Simulation summary

With r2SCAN, we obtain for an Re atom inserted into amorphous TiSi (initially placed in the largest voids and relaxed, averaged over sites) (remark: a learned potential made the glass) a net atomic charge of Re at its resting site from Bader analysis of -1.18 e, an atomic volume of Re at its relaxed site from Bader analysis of 20.3 Å3, a Re magnetic moment at the energy minimum of 0 μB and a shortest interatomic distance from Re after relaxation of 2.42 Å.
Calculations on orthorhombic strontium tin oxide (Sr₅Sn₄O₁₃) (Cmc2₁, no. 36) with HSE06 on r2SCAN+rVV10 geometries yield a calculated VBM–CBM gap of 3.86 eV.
Calculations on Si_Hf near the a-HfO₂/a-SiO₂ interface (0.3 Å into the amorphous HfO2 from interface 2, at a site bonded to 7 O, Fermi level at the VBM of amorphous HfO2, against Si and hcp Hf) with HISS (remark: one site in one model; not converged with the cell's size; a hybrid's energy for a metal is a doubtful reference; not checked against measurements) yield a defect formation energy in charge state +2 of 0.15 eV, a defect formation energy in charge state +1 of 2.20 eV, a defect formation energy in charge state 0 of 3.12 eV and a defect formation energy in charge state -1 of 9.18 eV.
Calculations on Ge on Si's site in Si2N2O (Cmc21) (net spin 0 μB at charge 0 and 1 μB at charge -1) with HISS (remark: one charge is never the lowest (negative U); from an extrapolated curve; such values missed their lab check) yield an E_rel (q = -1, from the q = 0 geometry) of 2.26 eV and a Huang–Rhys factor S for relaxation in charge state -1 from the geometry of charge state 0 of 53.
With optB86b-vdW on r2SCAN geometries, we obtain for Li diffusing by the vacancy mechanism in cubic nickel silicide (NiSi₂) (Fm3̄m, no. 225) (substitutional on the Si site, paired with a Si vacancy, chemical potentials limited by the elemental phases or spontaneous vacancy formation, competing compounds neglected) (remark: the same calculation in r2SCAN missed its lab check; may not be converged with the cell's size; an upper bound; diffusion in real samples may be far faster) a diffusion activation energy at the equilibrium vacancy concentration under Ni-rich conditions of 1.58 eV and a diffusion activation energy at the equilibrium vacancy concentration under Si-rich conditions of 2.07 eV.
Calculations on the aqueous cleavage of the Ge-O bond of Ge(OH)3-OGe(OH)3 (a cluster model of GeO2) by acid hydrolysis with H3O⁺ (2 further explicit waters, etchant at 1 mol/L, associative path) with LC-ωPBE-D3(BJ)/SMD//B3LYP-D4 (remark: this method missed its lab check; probably too high, as the hydronium must stay beside the bond) yield a ΔG‡ at 25 °C (maximum rise in G from the reactants or any prior minimum) of 48.5 kJ mol⁻¹ and a log₁₀(k_TST/s⁻¹) per bond (25 °C, [etchant] = 1 M) of 4.3.
With HSE06, we obtain for Ag at an interstitial site in monoclinic As₂Se₃ (atoms exchanged with reservoirs of the pure elements) (remark: a lower state may be missing; not checked against measurements) a defect formation energy with EF halfway between the VBM and CBM of 0.35 eV, a defect charge state q (EF at midgap) of 1 e, an E_form at the VBM (q = +1) of -0.67 eV and an E_form at the VBM (q = -1) of 2.84 eV.
With rev-vdW-DF2, we obtain for the reaction Ti(CH3)2Cp2* → Ti(cyclo[CCHCHCHCH])(CH3)2(Cp)* + H* on Si-terminated C54-TiSi2(111) precovered with 5.5 I per nm² (1.82 nm² of surface per periodic cell) (remark: this method missed its lab check on clean surfaces' barriers; the surface itself rearranges; the layer rearranges into a higher form than its reference, and a lower one may exist) a forward activation barrier from the adsorbed reactant of 1.38 eV and an ETS − E(gas-phase reactant) of 0.82 eV.
Calculations on an ordered monolayer of the phosphonic acid C7H9O3P (R-PO(OH)2 → RPO3H* + ½ H2, R = benzyl) on bare Mo(110) (4.77 molecules per nm², 2 per cell) with rev-vdW-DF2 (remark: this kind of calculation missed its lab check; such changes were mostly too negative) yield a work function shift ΔΦ on coating of -2.33 eV.
With HSE06 on r2SCAN geometries, we obtain for substitutional Sc on the Ga site at a pure-edge threading dislocation (b = a) in hexagonal gallium nitride (GaN) (P6₃mc, no. 186) (Burgers vector 1/3⟨11-20⟩, line along [0001], glide plane (1-100), core structure: 8 ring, one defect per 10.4 Å of line) (remark: not checked against measurements) a most stable charge state at the dislocation core with the Fermi level at mid-gap of 0.00 e and a lowest-formation-energy charge state in the bulk crystal, EF at midgap of 0.00 e.
Calculations on a surface S atom (bonded to H and Zn; accepting an H bond from N, donating an H bond to S; 0.3 Å above the adsorbate-free surface's top heavy atom) beside reacted HNMe2 (turned into C2H8N (with H from the slab, with no bond to the surface)) on zinc-blende ZnS(110), with one H2S for each top Zn, a third of them split into SH and H (coverage 0.82 per nm²) with r2SCAN ΔSCF on r2SCAN+rVV10 geometries (remark: its lab check passed, but had no case like this; the surface is metastable, as it has a lower form; other products may be lower) yield a binding energy Eb of the sulfur 2p3/2 level with respect to the vacuum level of the surface without adsorbates (calibrated to one measured line) of 166.60 eV, a sulfur 2p3/2 core-electron binding energy shift (ΔCEBE) from the same level in the substrate of 0.23 eV, an initial-state contribution to the S 2p3/2 core-level shift relative to the substrate peak of -0.58 eV and a final-state (screening) contribution to the S 2p3/2 binding energy shift from the substrate line of 0.81 eV.
Calculations on an O atom (bonded to P and In of the surface) of reacted RuO4 (split into O3Ru (on In and P) and O (on In and P)) on clean InP(110) (adsorbed at a surface density of 0.68 × 10¹⁴ per cm²) with PBEsol ΔSCF on r2SCAN+rVV10 geometries (remark: not checked against measurements; other products may be lower) yield an O 1s core-electron binding energy shift (ΔCEBE) relative to O bound to Ru in an isolated RuO₄ molecule of -3.15 eV.
Calculations on a Ga atom (bonded to 5 O; 3.83 Å from the defect) at an O vacancy (charge +2; the missing O was bonded to 2 In, 1 Ga and 1 Zn; nearest metals Ga at 2.1 Å, In at 2.3 Å, Zn at 2.6 Å, In at 3.1 Å and Zn at 3.3 Å) in a-In–Ga–Zn–O with cation ratio In:Ga:Zn = 1:2:1 with r2SCAN (remark: such values missed their lab check; a learned potential made the glass) yield a C_Q(⁷¹Ga) of 11.2 MHz and an electric field gradient asymmetry parameter of 0.60.
Calculations on a Ga atom (bonded to 4 O; 2.15 Å from the defect) at an O vacancy with one H 2.6 Å away (charge -1; as H on metal; the missing O was bonded to 2 In and 1 Ga; the metals nearest to the vacant site are In at 1.4 Å, In at 1.9 Å, Ga at 2.2 Å, In at 3.4 Å and In at 3.4 Å) in amorphous In-Ga-O with In:Ga = 2:1 with r2SCAN (remark: such values missed their lab check; a learned potential made the glass; metals trap two of the electrons, and in HSE06 such forms are almost never as stable as charge +1) yield a C_Q(⁷¹Ga) of -8.0 MHz and an electric field gradient asymmetry parameter of 0.61.
With ωB97M-V/SMD//B3LYP-D4, we obtain for the second transition state in the aqueous cleavage of the Si-Si bond of Si(NH2)3-SiH3 (a cluster model of silicon-rich nitride) by water (3 further explicit waters, in pure water, associative path; at this point: Si-Si breaks) a Si–Si(leaving group) Wiberg bond index of 0.17, a central Si atomic charge (IAO) of 1.77 e and a q_IAO(leaving Si) of -0.28 e.
Calculations on Ti substituting for Al next to Zr substituting for Al in wurtzite AlN (charge -1, spin 1/2, about Cs symmetry, nucleus: Ti with 4 N at 2.01 to 2.09 Å, part of the defect, 2.66 Å from the atom with the most spin) with r2SCAN on HSE06 geometries (remark: the ground state is unsure) yield a local spin population from Voronoi analysis of 0.200 electrons.
With B3LYP-D4/C-PCM, we obtain for the first transition state in the aqueous cleavage of the Si-O bond of Si(OH)2-O in the ring Si(OH)2O(SiH2O) (a cluster model of strained SiO2) by HO2⁻ (keeping its O-O bond) (3 further explicit waters, etchant at 1 mol/L, associative path; at this point: Si-O forms) a Si–O distance to the leaving group of 1.697 Å, an imaginary-mode frequency νi (magnitude) of 100 1/cm, a length of the forming Si–O bond of 2.772 Å and an angle θ between the incipient bond and the bond to the leaving group (LG) of 73 degrees.
With LAK on r2SCAN geometries, we obtain for a Ga atom (bonded to 4 O at 1.82 to 1.90 Å) (the higher in coupling of 2 such) in amorphous Ga-Zn-O with Ga:Zn = 1:1 (quenched structure 7, no defects) (remark: such values missed their lab check; a learned potential made the glass) a C_Q(⁷¹Ga) of 23.3 MHz.
With a collision-limit estimate on CCSD(T)//PBE0-D3(BJ), we obtain for the gas-phase reaction Rh(OAc)3 → Rh(OAc)2 + OAc (remark: not checked against measurements; the program warned about an electronic state) a log₁₀ of the upper-bound high-pressure-limit rate coefficient in s⁻¹ at 200 °C of -14.1, a log₁₀ of the upper-bound high-pressure-limit rate coefficient in s⁻¹ at 300 °C of -8.1 and a log₁₀ of the upper-bound high-pressure-limit rate coefficient in s⁻¹ at 400 °C of -3.9.
With RPBE//rev-vdW-DF2, we obtain for AlH(CH₃) adsorbed on aluminum-terminated RuAl(100) after deposition of 14.9 at./nm² of aluminum (1.07 nm² of surface per periodic cell) (remark: the same calculation in rev-vdW-DF2 missed its lab check on clean surfaces; the layer is metastable) a reaction energy for formation from Al(s) and CH₄(g) of 0.62 eV and a weakening of adsorption relative to the clean surface (positive if weaker) of 0.08 eV.
Calculations on the reaction MoI4* → MoI3* + I* on Mo/N-terminated β-Mo2N(001) with rev-vdW-DF2 (remark: this method missed its lab check; the program warned about an electronic state; it probably has a faster way to split; no saddle, as the path falls straight to the products; a reactant or product has no intact minimum; further bonds break past the saddle) yield a maximum energy along the proposed reaction path, relative to the gas-phase reactant of -6.41 eV.
With rev-vdW-DF2//r2SCAN+rVV10, we obtain for the ligand transfer Cl* + Hdmae → dmae* + HCl (dmae = 2-dimethylaminoethoxide), which hands dmae to a top Hf atom (originally bonded to 4 O and 3 Cl) on Cl-covered monoclinic HfO₂(1̄11), 9.2 Cl atoms/nm² (simulation cell with a 1.31 nm² cross-section parallel to the surface) (remark: not checked against measurements; includes the strain of a crowded layer) an adsorption energy before reaction (negative if bound) of -0.64 eV.
With r2SCAN+rVV10, we obtain for the band of the symmetric N-C stretch of CH3 bonded to N (one mode per cell) at the reacting site after the step O-Hf(C5H5)(NMe2)2* → O-HfH(C5H5)(NMe2)* + MeN=CH2 (earlier: HfCp(NMe2)3 binds at O-H and loses NMe2 as HNMe2) on SiO₂(101) (α-cristobalite, 4.9 single silanols/nm²) (cell covering 1.6 square nanometres) (remark: not checked against measurements; the product may have lower forms) an integrated IR absorption intensity per cell, polarised along the surface normal of 8.2 km/mol.
With r2SCAN, we obtain for an O vacancy with added 2 F near the interface of SiO2 on the polar faces of GaN (1.4 Å into the amorphous SiO2 from interface 2, the N face, (000-1), of GaN against SiO2) (remark: one site in one model; includes a wider rearrangement of the stack; not checked against measurements) a binding energy (positive if bound) relative to 2 separate atoms of interstitial F 4.2 Å into the amorphous SiO2 (Fermi level at the VBM of GaN) of 2.71 eV and a binding energy (positive if bound) relative to 2 separate atoms of interstitial F 4.2 Å into the amorphous SiO2 (Fermi level at mid-gap of GaN) of 2.71 eV.